First-principles data

alpha-MoTe2, Ti-on-Mo substitution, sublattice concentration 1/8 by SCAN+rVV10 (remark: doubtful: it includes the strain energy of another functional's geometry) => substitution energy -0.51 eV
CrPS4 [C2/m], two-dimensional (2D) nanosheet, N = 2 layers by r²SCAN+rVV10 => mean distance to the nearest neighbour 2.099 Å, height between the outermost atoms 9.875 Å, mean spacing of the layers 6.179 Å
Sc6N5 [C2/m], (110) surface, 4.5 Å film by MACE-MPA-0 (machine-learned potential) => surface energy 1.56 J/m2
ordered Ge0.5Si0.5O2 [P2_1/c] by DFT-r2SCAN => volume 8.5 Å³/atom
Ba-Ir-Pt compound Ba6IrPt2 [R-3] by MS-PBEl => density of states within about 0.4 eV of the Fermi level 0.649 states/eV per atom
KAuO2 [Cmcm], (100) surface, 6.5 Å film by DFT-r2SCAN => calculated band gap 1.01 eV
sodium cadmium lead oxide Na2CdPbO4 [P2/m], neutral Na vacancy (site 1 of 2), 32 atoms per supercell by LC-ωPBE (remark: doubtful) => calculated widest gap near the Fermi level 4.222 eV
Au2Ag3, (0001) film, about 12 Å thick ({111} on the underlying cubic axes), with Li for the outermost Ag by DFT-HSE06 => calculated band gap 0.00 eV
hafnium sulfide Hf2S [P6_3/mmc], F-on-S substitution, sublattice concentration 1/8 by DFT-PBEsol => density of states within about 0.4 eV of the Fermi level 0.535 states/eV per atom
Er-Cu-Pb compound ErCuPb [P6_3mc] by DFT-PBEsol => density of states within about 0.2 eV of the Fermi level 2.681 states/eV per atom, spin polarisation near the Fermi level -88.83 %, largest spin moment on one atom 2.546 μB
Rh3NiAl4 [P4/mmm], neutral Rh-on-Al antisite (8-fold site), 32-atom cell, from the pure elements by DFT (LDA) (remark: doubtful: it includes the strain energy of another functional's geometry) => formation energy 2.98 eV
potassium copper vanadium sulfide K2CuVS4 [Fddd], Cl-on-S substitution, sublattice concentration 1/16 by DFT-HSE06 => lattice constant a 5.510 Å, lattice constant b 13.12 Å, lattice constant c 22.90 Å, mean distance from the doped site to its 2 nearest neighbours 2.676 Å, change in volume per atom 1.673 %